Within HISS, La<sub>3</sub>BiTe<sub>2</sub> (C2/m, monoclinic) is found to have an average volume per atom of 34.7 Å³/atom.
A (110) film of MgIr8 (about 12 Å thick ({100} on the underlying cubic axes)) was studied in HISS, where its calculated band gap equals 0.00 eV.
Within HISS, the (10-10) face of Mg<sub>4</sub>Au<sub>3</sub>In (R-3m, rhombohedral) (5.4 Å film) is found to have a calculated band gap of 0.00 eV.
Within PET-MAD-S 1.6 (machine-learned potential), Ta2Ti3Nb4 (Fmmm) is found to have an average volume per atom of 17.8 Å³/atom.
Neutral interstitial O in TiW<sub>7</sub> (P4/mmm, tetragonal) (32-atom cell) was studied in r2SCAN, where its DOS within ~0.4 eV of E<sub>F</sub> equals 0.423 states/eV per atom.
Within PBEsol, Y<sub>3</sub>InIr<sub>4</sub>O<sub>14</sub> (R-3m, rhombohedral) is found to have a volumetric mass density of 8.918 g cm⁻³, a mean nearest-neighbour distance of 2.030 angstrom, a unit-cell edge length a of 7.176 angstrom, a lattice parameter c of 17.22 angstrom, a mean interatomic distance between yttrium and its 8 nearest neighbouring atoms of 2.375 angstrom and a mean interatomic distance between indium and its 8 nearest neighbouring atoms of 2.339 angstrom.
TaWS<sub>2</sub>Se<sub>2</sub> (Cm, monoclinic) was studied in rVV10, where its average volume per atom equals 20.6 Å³/atom.
An Au dopant on a Zn site in MgAgZn<sub>2</sub> (I4/mmm, tetragonal) (1 in 16) was studied in r2SCAN (remark: doubtful: the k-mesh, or the interpolation on it, may be too coarse), where its unit-cell edge length a equals 3.997 angstrom and its lattice parameter c equals 8.059 angstrom.
Within PBEsol, CoV (Pm-3m) is found to have an average volume per atom of 11.7 Å³/atom.
Within AM05, Hf2ZrSnO8 (P-42m) is found to have an E<sub>form</sub> of -3.03 eV per atom.
SrLaCuS<sub>3</sub> (Cmcm, orthorhombic) was studied in r2SCAN, where its E<sub>form</sub> equals -1.96 eV per atom.
The (11-20) face of Ti<sub>2</sub>Mo<sub>3</sub> (R-3m, rhombohedral) (6.6 Å film) was studied in PBEsol, where its surface energy equals 2.67 J/m².
Within PBEsol, PdZnIn<sub>4</sub> (P4/mmm, tetragonal) is found to have a min. optical phonon freq. at Γ (imag. as negative) of 71.78 1/cm.
Within MS1, Nb<sub>3</sub>Al<sub>2</sub>C (P4<sub>1</sub>32, cubic) is found to have an E<sub>form</sub> of -0.50 eV per atom.
Within MACE-MPA-0 (machine-learned potential), an Au dopant on a Rh site in Zr<sub>4</sub>RhCu<sub>3</sub> (R-3m, rhombohedral) (1 in 4) is found to have a substitution energy E<sub>sub</sub> of 0.81 eV.
A neutral missing Y atom (site 1 of 2) in Y<sub>3</sub>MoC<sub>3</sub> (Cmcm, orthorhombic) (28-atom cell) was studied in r2SCAN, where its DOS within ~0.4 eV of E<sub>F</sub> equals 0.246 states/eV per atom.